| crystal | symmetry | system | functional | IP [eV] |
|---|---|---|---|---|
| InAlW2O8(0001) surface | P-3m1 | half a layer of In termination above O, from the bulk band edges | HSE06 | 6.92 |
| Cu2InGaTe2Se2 | C2 | (110) surface, ending in Te over In, from the bulk band edges | r2SCAN+rVV10 | 4.80 |
| InV3O9 | C2/c | (100) surface, ending in half a plane of In over O, from the bulk band edges | HSE06 | 9.16 |
| Sc2AlF9(10-10) surface | P-3m1 | half a layer of F termination above AlF, from the bulk band edges | r2SCAN | 11.56 |